According to scalar-relativistic r2SCAN, the aluminum–osmium neutral-atom pair in isolation (lowest unrestricted SCF solution located) (remark: spin-contaminated, so the true ground state's may differ) has a net number of unpaired electrons at 1.4 Å of 1 and a net number of unpaired electrons at 1.5 Å of 1.

At the scalar-relativistic MP2 level, an isolated pair of neutral Mg and La atoms (lowest electronic state found, spin-unrestricted) (remark: unlike r2SCAN's) shows a net number of unpaired electrons at 0.7 Å of 3 and a net number of unpaired electrons at 1.6 Å of 1.

At the scalar-relativistic ωB97M-V level, the isolated neutral Cd–Cd diatomic system (lowest unrestricted SCF solution located) (remark: unlike r2SCAN's) shows a net number of unpaired electrons at 0.6 Å of 2.

At the scalar-relativistic LDA level, the aluminum–krypton neutral-atom pair in isolation (lowest unrestricted SCF solution located) (remark: unlike r2SCAN's) shows a net number of unpaired electrons at 0.5 Å of 1.

According to scalar-relativistic CCSD(T), the nitrogen–silicon neutral-atom pair in isolation (lowest unrestricted SCF solution located) (remark: unlike r2SCAN's) has a net number of unpaired electrons at 0.1 Å of 1.

At the scalar-relativistic r2SCAN level, the sulfur–chromium neutral-atom pair in isolation (lowest unrestricted SCF solution located) (remark: spin-contaminated, so the true ground state's may differ) shows a net number of unpaired electrons at 2 Å of 4.

At the scalar-relativistic MP2 level, an isolated pair of neutral Mo and Re atoms (lowest electronic state found, spin-unrestricted) (remark: unlike r2SCAN's) shows a net number of unpaired electrons at 0.8 Å of 1 and a net number of unpaired electrons at 2 Å of 5.

At the scalar-relativistic r2SCAN level, the sodium–palladium neutral-atom pair in isolation (lowest unrestricted SCF solution located) (remark: spin-contaminated, so the true ground state's may differ) shows a net number of unpaired electrons at 0.6 Å of 1 and a net number of unpaired electrons at 0.7 Å of 1.

According to scalar-relativistic r2SCAN, the hydrogen–niobium neutral-atom pair in isolation (lowest unrestricted SCF solution located) has a net number of unpaired electrons at 0.6 Å of 4, a net number of unpaired electrons at 0.7 Å of 4, a net number of unpaired electrons at 0.8 Å of 4, a net number of unpaired electrons at 0.9 Å of 4, a net number of unpaired electrons at 1 Å of 4 and a net number of unpaired electrons at 1.1 Å of 4.

At the scalar-relativistic r2SCAN level, the chromium–indium neutral-atom pair in isolation (lowest unrestricted SCF solution located) shows a net number of unpaired electrons at 0.3 Å of 3, a net number of unpaired electrons at 0.35 Å of 1, a net number of unpaired electrons at 0.4 Å of 1, a net number of unpaired electrons at 0.45 Å of 1, a net number of unpaired electrons at 0.5 Å of 3 and a net number of unpaired electrons at 0.6 Å of 3.

According to scalar-relativistic r2SCAN, the cesium–bismuth neutral-atom pair in isolation (lowest unrestricted SCF solution located) (remark: spin-contaminated, so the true ground state's may differ) has a net number of unpaired electrons at 0.7 Å of 0.00.

According to scalar-relativistic LDA, the carbon–tungsten neutral-atom pair in isolation (lowest unrestricted SCF solution located) (remark: unlike r2SCAN's) has a net number of unpaired electrons at 0.6 Å of 0.00 and a net number of unpaired electrons at 0.7 Å of 0.00.